Crystal	Case	Method	Remark	IR band intensity per simulation cell (sum over both field directions parallel to the surface) [km/mol]
α-cristobalite SiO2(101) surface with 4.9 single silanol groups per nm²	band of the O-H stretch of weakly hydrogen-bonded OH bonded to Si (the higher in wavenumber of 2 such; 2 modes per cell) at the reacting site before the step O-H* + SiMe3(NMe2) → O-SiMe3* + HNMe2, slab model with a cell area of 1.6 nm²	DFT (PBEsol)	not checked against measurements; rough, from few k-points	790